{"compound": "Ti5W", "space_group": "P6/mmm", "method": "HSE06 hybrid DFT", "remark": "doubtful: it includes the strain energy of another functional's geometry", "formation energy [eV per atom]": 0.08}
{"compound": "Mo3Nb7", "space_group": "C2/m", "method": "HSE06 hybrid DFT", "formation energy [eV per atom]": -0.07}
{"compound": "Mo2Ag3Co3", "space_group": "Amm2", "method": "TM", "remark": "doubtful: it includes the strain energy of another functional's geometry", "formation energy [eV per atom]": 0.54}
{"compound": "RhRu7", "space_group": "Fm-3m", "method": "RPA@PBEsol", "remark": "doubtful: it includes the strain energy of another functional's geometry", "formation energy [eV per atom]": 0.09}
{"compound": "Ba2AgB2O6", "space_group": "C2/m", "method": "DFT (PBEsol)", "formation energy [eV per atom]": -2.37}
{"compound": "NaCu2LaP2", "space_group": "P-3m1", "method": "DFT (PBEsol)", "formation energy [eV per atom]": -0.73}
{"compound": "LaBi4ScO9", "space_group": "Cm", "method": "DFT (PBEsol)", "formation energy [eV per atom]": -1.96}
{"compound": "Hf3AuN", "space_group": "Pm-3m", "method": "rVV10", "formation energy [eV per atom]": -0.89}